Crystal & Symmetry & System & Method & Remark & Result \\
\hline
NbSSe & P-3m1 & - & PBE+D3(BJ) & - & average DOS within approximately ±0.2 eV of the Fermi level 0.884 states/eV per atom; elastic tensor component C$_{11}$ 163.4 GPa; elastic tensor component C$_{12}$ 55.00 GPa; elastic tensor component C$_{13}$ 16.24 GPa; elastic tensor component C$_{33}$ 58.53 GPa; elastic tensor component C$_{44}$ -8.87 GPa \\
IrCuAl$_2$ & P3m1 & lattice parameters set to NiCuAl$_2$ values & DFT-PBEsol & - & average DOS within approximately ±0.2 eV of the Fermi level 0.373 states/eV per atom; average v$_F$ 6.773 10⁵ m/s; directionally averaged bare plasma frequency 6.813 eV; in-plane Drude plasma frequency 6.918 eV; c-axis Drude plasma frequency 6.599 eV; directionally averaged resistivity–mean free path product 8.807 10⁻¹⁶ Ω m² \\
ZrNbN$_2$ & P-6m2 & (0001) plane strained biaxially by -0.5% & optB88-vdW & - & average DOS within approximately ±0.2 eV of the Fermi level 0.374 states/eV per atom; average v$_F$ 4.186 10⁵ m/s; strain energy 0.952 meV/atom; mean in-plane stress (negative in compression) -3.145 GPa \\
W$_2$CoPt & Pmm2 & at p = 2 GPa & WC & - & average DOS within approximately ±0.2 eV of the Fermi level 0.569 states/eV per atom; average v$_F$ 4.487 10⁵ m/s \\
ZrTi$_3$Si$_4$ & Pm & (100) plane strained biaxially by +1.2% & DFT-PBE & - & average DOS within approximately ±0.2 eV of the Fermi level 0.315 states/eV per atom; strain energy 4.131 meV/atom; mean in-plane stress (negative in compression) 3.464 GPa \\
fluorite-type LaH$_2$ & Fm-3m & - & DFT-r2SCAN & - & average DOS within approximately ±0.2 eV of the Fermi level 0.304 states/eV per atom; average v$_F$ 5.341 10⁵ m/s; shear modulus (VRH average) 36.68 GPa; aggregate Young's modulus Y (VRH) 92.39 GPa; elastic tensor component C$_{11}$ 93.52 GPa; elastic tensor component C$_{12}$ 49.32 GPa \\
TiRuCoNi & F-43m & - & DFT-r2SCAN & - & average DOS within approximately ±0.2 eV of the Fermi level 0.405 states/eV per atom; average v$_F$ 2.239 10⁵ m/s; spin polarization near E$_F$ -52.94 %; highest spin magnetic moment among all atomic sites 2.040 μB \\
B2 GaCo & Pm-3m & - & DFT-PBE & - & average DOS within approximately ±0.2 eV of the Fermi level 0.630 states/eV per atom; average v$_F$ 2.654 10⁵ m/s \\
PtSTe & P-6m2 & - & DFT (LDA) & - & average DOS within approximately ±0.2 eV of the Fermi level 0.573 states/eV per atom \\
W3Mn3Pt2 & P-6m2 & +3% biaxial strain in the (11-20) plane, other dimensions held & DFT-PBE & - & average DOS within approximately ±0.2 eV of the Fermi level 0.983 states/eV per atom; strain energy 45.12 meV/atom; mean in-plane stress (negative in compression) 15.58 GPa \\
Ba2FeMoSe6 & I4/m & at 4.5 GPa & DFT-PBEsol & doubtful & average DOS within approximately ±0.2 eV of the Fermi level 0.509 states/eV per atom; spin polarization near E$_F$ -67.14 %; highest spin magnetic moment among all atomic sites 2.406 μB \\
B2 PbSe & - & - & rev-vdW-DF2 & doubtful & average DOS within approximately ±0.2 eV of the Fermi level 0.414 states/eV per atom \\